diamond (C), Mg–N complex (Mg_C–N_C), charge +1, spin 1, about C3v symmetry, nucleus: C with 3 C at 1.48 to 1.49 Å and 1 Mg at 1.87 Å, with the most spin, mean of 3 alike; hybrid DFT (HSE06); principal ¹³C hyperfine value (smallest in size): 5.15 MHz; principal ¹³C hyperfine value (middle in size): 5.68 MHz; principal ¹³C hyperfine value (largest in size): 81.3 MHz; core-polarization part of the isotropic ¹³C hyperfine coupling: -29.8 MHz
4H-SiC, Mg–Mg complex (Mg_Si–Mg_Si), 4H polytype, charge 0, spin 2, on the hexagonal site of Si and the quasi-cubic site of Si, about C1 symmetry, nucleus: C with 3 Si at 1.84 to 1.85 Å and 1 Mg at 2.11 Å, 3.25 Å from the atom with the most spin; hybrid DFT (HSE06) (remark: a state with opposed spins is lower; the ground state is unsure); principal ¹³C hyperfine value (smallest in size): 3.48 MHz; principal ¹³C hyperfine value (middle in size): 3.61 MHz; principal ¹³C hyperfine value (largest in size): 22.4 MHz; core-polarization part of the isotropic ¹³C hyperfine coupling: -7.92 MHz